First-principles data

Formula  Symmetry  System  Method  Result
Mo4NiCuAl10  Pmmm  -  r2SCAN+rVV10  DOS near EF (about ±0.4 eV) 0.420 states/eV per atom
SrMgAg5  I-4m2, #119  neutral Sr interstitial (Sr_{i}), 28-atom cell  DFT-PBEsol  DOS near EF (about ±0.4 eV) 0.344 states/eV per atom
Y3Zn2Ga  P4/mmm, #123  neutral Zn-site vacancy (V_{Zn}), 24-atom cell  DFT-r2SCAN  DOS near EF (about ±0.4 eV) 0.742 states/eV per atom
In3BiTe2  I4/mmm, #139  Fe at the In position (Fe_{In}) (next to 4 Bi and 2 Te), 1 in 15  DFT-PBEsol  DOS near EF (about ±0.4 eV) 0.454 states/eV per atom; spin polarisation of the electronic states near the Fermi level -8.32 %; total spin moment ms of the cell 1.323 μB; maximum local spin moment 1.504 μB